Calculated properties

Crystal & Space group & System & Functional & Remark & Result \\
\hline
alpha-ZrNCl & - & - & vdW-DF2 & - & electron effective mass 0.57 m_e \\
niobium vanadium selenide Nb3VSe8 & P3m1 & - & HSEsol & - & net spin moment 0.31 μB/atom \\
rubidium yttrium copper sulfide RbY2CuS4 & Cmcm & - & GGA-PBE & - & harmonic mean of the directional hole effective masses 0.674 m_e \\
ordered Ga0.5Al0.5N & P3m1 & ε_biax = +1.6% in the (0001) plane & GLLB-SC & - & harmonic mean of the directional hole effective masses 0.595 m_e \\
Nb2W2S7Se & P3m1 & uniaxially strained by +3% along [1-100] & PBE+D3(BJ) & - & mean ε_trans -0.516 % \\
ordered Sn0.5Si0.5O2 & Cmmm & ε_biax = +1% in the (010) plane & GGA-PBEsol & without LO-TO splitting & top zone-centre optical mode 807 1/cm \\
ZrNiSi2 & Pmc21 & - & r2SCAN meta-GGA & - & lattice parameter a 2.952 Å; lattice parameter b 6.813 Å; c 5.964 Å; density 5.707 g/cc; ⟨d_NN⟩ 2.442 Å; min. Zr–1NN distance 2.740 Å \\
Nb2CN & R-3m & (10-10) biaxial strain, ε_∥ = +1.5%, ε_⊥ = 0 & GGA-PBEsol & - & ⟨d_NN⟩ 2.198 Å; min. N–1NN distance 2.278 Å; longest N–X distance (X = first-shell neighbor) 2.301 Å \\